DFT results

Within PBEsol, Mg4 S1 Se1 Te2 [P-42m] (under biaxial strain of +0.5% in the (001) plane) is found to have a unit cell dimension a of 6.161 Å, a c of 6.025 Å, a mass density of 3.366 g/cm³, an average nearest-neighbor distance of 2.576 Å, a minimum first-shell coordination distance d_min of Mg of 2.499 Å and a distance from Mg to its farthest first-shell neighbor of 2.755 Å.